Computed values

## TaCoNiSi3 in R3m, Al substituting for Si (next to 3 Co and 1 Ni), 1 in 12
PBEsol results
substitution energy: 0.7 eV

## RhPt6Au in No. 123, Hg-on-Au substitution, 1 out of 4
r²SCAN results
substitution energy: 0.0 eV

## Y2FeZnC in No. 123, Cu-on-Fe substitution, 1 out of 6
r²SCAN results
substitution energy: 0.3 eV

## rock-salt ZrC in No. 225, Li-on-Zr substitution, 1 out of 16
HSE06 results
remark: doubtful: it includes the strain energy of another functional's geometry
substitution energy: 7.0 eV

## La2ScIr4Sb3 in C222, Pd substituting for Ir (site 1 of 3), 1 in 12
r²SCAN results
substitution energy: -0.5 eV

## TaPd2 in No. 71, Pt-on-Pd substitution, 1 out of 18
BLYP results
remark: doubtful: it includes the strain energy of another functional's geometry
substitution energy: -0.6 eV

## Sr2Cu3InSn4 in No. 21, La-on-Sr substitution, 1 out of 6
MACE-MPA-0 (machine-learned potential) results
substitution energy: -0.4 eV

## Sc3VRu4 in P4/mmm, Nb substituting for Sc (14-fold site), 1 in 12
PET-OMAD-S (machine-learned potential) results
substitution energy: 0.0 eV